First-principles data

Within GGA-PBEsol, AgCu6In (space group P-6m2) is found to have a density of electronic states g(E) within roughly 0.4 eV on either side of the Fermi level of 0.265 states/eV per atom.
A neutral N interstitial defect in Pd1 Pt2 V1 (space group P4/mmm, No. 123) (supercell size: 32 atoms) was studied in HSE03, where its density of electronic states g(E) within roughly 0.4 eV on either side of the Fermi level equals 0.512 states/eV per atom, its spin polarisation near the Fermi level equals 25.12 %, its total magnetization of the cell equals 13.67 Bohr magnetons and its max. atomic spin moment ms equals 1.891 Bohr magnetons.
Within LDA, a Se atom occupying a P lattice site in Ba1 In1 P1 (space group Pnma, No. 62) (1 in every 8 substituted) is found to have a density of electronic states g(E) within roughly 0.4 eV on either side of the Fermi level of 0.282 states/eV per atom.
Neutral interstitial Zn in La6 Rh1 Zn2 (space group P-62m, No. 189) (supercell size: 27 atoms) was studied in GGA-PBEsol, where its density of electronic states g(E) within roughly 0.4 eV on either side of the Fermi level equals 1.114 states/eV per atom.
Within GGA-PBEsol, Li substituting for Si in Co3Si (space group P63/mmc) (25% Li) (remark: doubtful: the cells may be in different spin or electronic states, so their differences needn't come from the stated change) is found to have a density of electronic states g(E) within roughly 0.4 eV on either side of the Fermi level of 1.259 states/eV per atom and a total magnetization of the cell of 13.75 Bohr magnetons.
Fe4Se3S3 (space group R32) was studied in v2-sregTM, where its density of electronic states g(E) within roughly 0.4 eV on either side of the Fermi level equals 0.774 states/eV per atom, its spin polarisation near the Fermi level equals -33.16 % and its max. atomic spin moment ms equals 0.655 Bohr magnetons.
Within AM05, L12 TiPd3 (space group Pm-3m, No. 221) (remark: doubtful: the average over energy may be far from the value at the Fermi level itself, and can even change the other way) is found to have a density of electronic states g(E) within roughly 0.4 eV on either side of the Fermi level of 0.887 states/eV per atom.
Neutral interstitial O in iridium trioxide (space group R-3c, No. 167) (supercell size: 32 atoms) was studied in GGA-PBEsol, where its density of electronic states g(E) within roughly 0.4 eV on either side of the Fermi level equals 0.542 states/eV per atom.
Within LDA, MgScTiS4 (space group Imma) is found to have a density of electronic states g(E) within roughly 0.4 eV on either side of the Fermi level of 0.508 states/eV per atom, a spin polarisation near the Fermi level of 49.23 % and a max. atomic spin moment ms of 0.777 Bohr magnetons.
A neutral vacant Zr site in In2 Ir3 Zr2 (space group R-3m, No. 166) (supercell size: 28 atoms) was studied in HSE12s, where its density of electronic states g(E) within roughly 0.4 eV on either side of the Fermi level equals 0.348 states/eV per atom.
Within GGA-PBEsol, TiTa3Nb2Ge3 (space group R3) is found to have a density of electronic states g(E) within roughly 0.4 eV on either side of the Fermi level of 0.574 states/eV per atom, a c11 of 179.0 GPa, a c12 of 138.2 GPa, a c13 of 147.9 GPa, a c33 of 235.5 GPa and a c44 of 59.55 GPa.
Within r²SCAN+SOC, a neutral Nb-on-Pd antisite (site 5 of 5) in NbPd14Ag (space group P4/mmm) (32-atom cell) is found to have a density of electronic states g(E) within roughly 0.4 eV on either side of the Fermi level of 0.761 states/eV per atom.
Within r²SCAN, In1 Pd3 (space group Pm-3m, No. 221) is found to have a density of electronic states g(E) within roughly 0.4 eV on either side of the Fermi level of 0.716 states/eV per atom.
Within vdW-DF3-opt1, Ta2V2C3 (space group P-1) is found to have a density of electronic states g(E) within roughly 0.4 eV on either side of the Fermi level of 0.495 states/eV per atom.
Within HSE, a Ge atom occupying an Al lattice site in vanadium aluminum carbide MAX phase (space group P6_3/mmc, No. 194) (1 in every 8 substituted) is found to have a density of electronic states g(E) within roughly 0.4 eV on either side of the Fermi level of 0.393 states/eV per atom.
MgSc2Zr (space group P4/mmm) was studied in optB88-vdW, where its density of electronic states g(E) within roughly 0.4 eV on either side of the Fermi level equals 1.143 states/eV per atom.
Within r²SCAN, Ta4Ir4Al7Pb (space group Fmm2) (close pair) is found to have a density of electronic states g(E) within roughly 0.4 eV on either side of the Fermi level of 0.320 states/eV per atom.
Within r²SCAN+SOC, Cu1 N18 Ta17 (space group R3m, No. 160) is found to have a density of electronic states g(E) within roughly 0.4 eV on either side of the Fermi level of 0.193 states/eV per atom.
HfZrCN (space group P4mm) was studied in HSE, where its density of electronic states g(E) within roughly 0.4 eV on either side of the Fermi level equals 0.198 states/eV per atom.
A Mg atom occupying a Zn lattice site (site 3 of 3) in Pd4 Sr2 Zn5 (space group Fmmm, No. 69) (1 in every 15 substituted) was studied in BEEF-vdW, where its density of electronic states g(E) within roughly 0.4 eV on either side of the Fermi level equals 0.363 states/eV per atom.
Neutral Mo on the Al site (next to 4 Al, 2 Mo and 6 Ti) in Al3 Mo1 Ti4 (space group Cm, No. 8) (supercell size: 32 atoms) was studied in r²SCAN, where its density of electronic states g(E) within roughly 0.4 eV on either side of the Fermi level equals 0.799 states/eV per atom.
A neutral vacant Si site (site 2 of 2) in C4 Mo1 Si3 (space group Pmm2, No. 25) (supercell size: 32 atoms) was studied in HSE, where its density of electronic states g(E) within roughly 0.4 eV on either side of the Fermi level equals 0.276 states/eV per atom.
Within r²SCAN, neutral interstitial Na in MgZn2-type KNa2 (supercell size: 36 atoms) is found to have a density of electronic states g(E) within roughly 0.4 eV on either side of the Fermi level of 0.546 states/eV per atom.
Within LDA, Mo3Ir (space group Pm-3n) is found to have a density of electronic states g(E) within roughly 0.4 eV on either side of the Fermi level of 1.113 states/eV per atom.
Ca3 Ni8 Pt1 (space group R-3m, No. 166) was studied in GGA-PBEsol (remark: doubtful: it relaxed to a cell whose proportions differ from the given one's by over 8%), where its density of electronic states g(E) within roughly 0.4 eV on either side of the Fermi level equals 1.080 states/eV per atom, its spin polarisation near the Fermi level equals -25.64 % and its max. atomic spin moment ms equals 0.381 Bohr magnetons.
A Zn atom occupying a Cu lattice site in Cu1 Sc2 Si3 (space group Fmmm, No. 69) (1 in every 6 substituted) was studied in HSE, where its density of electronic states g(E) within roughly 0.4 eV on either side of the Fermi level equals 0.246 states/eV per atom.
A neutral vacant Ta site (14-fold site) in Cr3 Ta4 (space group P6/mmm, No. 191) (supercell size: 28 atoms) was studied in MS0, where its density of electronic states g(E) within roughly 0.4 eV on either side of the Fermi level equals 0.849 states/eV per atom.
An Au atom occupying a Nb lattice site in A15 niobium-tin (space group Pm-3n, No. 223) (1 in every 24 substituted) was studied in r²SCAN-L, where its density of electronic states g(E) within roughly 0.4 eV on either side of the Fermi level equals 0.943 states/eV per atom.
A neutral vacant Fe site (next to 3 Co and 5 Fe) in Co1 Fe6 (space group R-3m, No. 166) (supercell size: 28 atoms) was studied in r²SCAN, where its density of electronic states g(E) within roughly 0.4 eV on either side of the Fermi level equals 0.621 states/eV per atom, its spin polarisation near the Fermi level equals -49.96 %, its total magnetization of the cell equals 66.64 Bohr magnetons and its max. atomic spin moment ms equals 2.734 Bohr magnetons.
Within GGA-PBEsol, an I atom occupying a Te lattice site (next to 3 Cu and 2 Ti) in a sheet of Cu2 Te3 Ti1 (dopant: I, 5.56%) is found to have a density of electronic states g(E) within roughly 0.4 eV on either side of the Fermi level of 0.416 states/eV per atom.
Within HSE12s, neutral interstitial Y in Pd9 Y2 Zr1 (space group P4/mmm, No. 123) (supercell size: 24 atoms) is found to have a density of electronic states g(E) within roughly 0.4 eV on either side of the Fermi level of 0.176 states/eV per atom.
Within r²SCAN, Co5 Ge1 Mn6 (space group Cmmm, No. 65) is found to have a density of electronic states g(E) within roughly 0.4 eV on either side of the Fermi level of 0.645 states/eV per atom, a spin polarisation near the Fermi level of 20.89 %, an isotropic shear modulus μ (Hill approximation) of 100.2 GPa, a Hill-averaged Young's modulus of 227.5 GPa, a max. atomic spin moment ms of 3.290 Bohr magnetons and a VRH Poisson's ratio of 0.135.